First-principles data

Calculations on initially bare amorphous Al2O3, after adsorbing 0.9 HBr per nm² (1.11 nm² cell) with r²SCAN+rVV10 (remark: a rebuilt layer, which a real surface needn't reach; from a provisional projection; one patch of a glass that a learned potential made) yield a bond-averaged Br-Al ICOHP for added Br atoms with Al coordination number 1 of -7.18 eV and an ICOBI-derived mean bond order of Br–Al bonds formed by added Br having 1 Al in the first coordination shell of 0.95.